According to rev-vdW-DF2, the reaction cyclo[C(CHC)CH(O)CHCHCH]* + O* → cyclo[C(CHC)CH(O)CHCCH]* + OH* on Rh(100) (remark: this method missed its lab check) has an activation barrier with respect to the separately adsorbed reactants of 1.38 eV.
According to optB88-vdW//rev-vdW-DF2, the reaction Pt(CH<sub>2</sub>CHCH<sub>2</sub>)<sub>2</sub>* + H* → Pt(CH<sub>2</sub>CHCH<sub>2</sub>)* + CH<sub>3</sub>CHCH<sub>2</sub>* on the Pt(111) surface (remark: the same calculation in rev-vdW-DF2 missed its lab check; the saddle is only one stage's, and another may be higher; DFT didn't follow the whole path) has an activation barrier with respect to the separately adsorbed reactants of 1.02 eV.
At the RPBE//rev-vdW-DF2 level, the reaction Ir(C2H4)2(acac)* + O* → Ir(C2H4)2* + CH3C(O)2CHC(CH3)O* on Ir(100) (acac: acetylacetonate) (remark: the path may rise further; only an estimate, as no saddle converged) shows an activation barrier with respect to the separately adsorbed reactants of 1.03 eV.
At the optB88-vdW//rev-vdW-DF2 level, the surface step Hf(NH<sub>2</sub>)F<sub>2</sub>* + H* → Hf(NH<sub>2</sub>)F* + HF* on the Hf/N-terminated (100) face of HfN (remark: the same calculation in rev-vdW-DF2 missed its lab check; freeing the products takes more than this barrier; only an estimate, as no saddle converged; a reactant or product has no intact minimum) shows an activation barrier with respect to the separately adsorbed reactants of 2.73 eV.
At the r2SCAN+rVV10//rev-vdW-DF2 level, the reaction SiH4* + Cl* → SiH3* + HCl* on Si/Ti-terminated C54-TiSi2(131) (axes a < b < c) (remark: the same calculation in rev-vdW-DF2 missed its lab check; the path's real top is probably higher; probably too high; only an estimate, as no saddle converged; a reactant or product has no intact minimum) shows an activation barrier with respect to the separately adsorbed reactants of 1.92 eV.
At the rev-vdW-DF2 level, the reaction Ru(CH2CHCHCH2)(PhEt)* + O* → Ru(PhEt)* + CH2CHCHCH2O* on Ru(0001) precovered with 7.5 O per nm² (1.59 nm² cell, PhEt: ethylbenzene) (remark: this method missed its lab check on clean surfaces' barriers; an adsorbate's ring lies on the surface, and has nearly left its metal; an adsorbed state may be short-lived; the barrier may be far too high, as the path may not begin at the reactant's lowest pose; only an estimate, as no saddle converged) shows an activation barrier with respect to the separately adsorbed reactants of 2.05 eV.
At the RPBE//rev-vdW-DF2 level, the reaction MoCp2Cl2* + B* → MoCp2Cl* + BCl* on Mo(110) precovered with 24.0 B per nm² (in-plane cell area 1.75 nm²) (remark: the search may have missed a lower arrangement of the layer; the path may rise further; only an estimate, as no saddle converged) shows an activation barrier with respect to the separately adsorbed reactants of 0.75 eV.
According to optB88-vdW//rev-vdW-DF2, the elementary step NiCl<sub>2</sub>(ads) + H(ads) → NiCl(ads) + HCl(ads) on NiSi(010) (Ni/Si termination, axes b < a < c) (remark: the same calculation in rev-vdW-DF2 missed its lab check; the surface itself rearranges) has an activation barrier with respect to the separately adsorbed reactants of 1.30 eV.
At the rev-vdW-DF2 level, the MoI* + H* → Mo* + HI* step on the Si-terminated (110) facet of Mo<sub>5</sub>Si<sub>3</sub> (remark: this method missed its lab check; the path's real top is probably higher; only an estimate, as no saddle converged) shows an activation barrier with respect to the separately adsorbed reactants of 2.81 eV.
According to RPBE//rev-vdW-DF2, the surface reaction HfF<sub>2</sub>(ads) + H(ads) → HfF(ads) + HF(ads) on Si-terminated HfSi(210) (lattice parameters b < c < a) has an activation barrier with respect to the separately adsorbed reactants of 2.26 eV.